crystal	case	functional	remark	maximum cross section σ_max of the sole O K-edge absorption peak [Mb]
low-density a-InGaZnO4 (ρ = 5.24 g/cm³)	mean spectrum of 8 random O atoms, quenched structure 2, no defects, broadening of 1 eV, energy axis shifted so the ZnO peak matches experiment	LAK with a full core hole on r²SCAN geometries	not checked against measurements; a learned potential made the glass	1.10